{"compound": "m-zirconium(IV) oxide", "system": "gallium-tantalum pair (Ga_Zr–Ta_Zr), charge -1, spin 1/2, about C1 symmetry, nucleus: Zr with 7 O at 2.06 to 2.33 Å, 3.27 Å from the atom with the most spin", "method": "HSE06", "remark": "hardly checked against measurements for such a metal; the isotropic part is numerically unsure by about 3 MHz; the isotropic part lacks core polarization", "smallest-magnitude principal value of the ⁹¹Zr hyperfine tensor [MHz]": 9.09, "intermediate-magnitude principal value of the ⁹¹Zr hyperfine tensor [MHz]": 12.1, "⁹¹Zr principal hyperfine coupling constant of largest magnitude [MHz]": 15.7}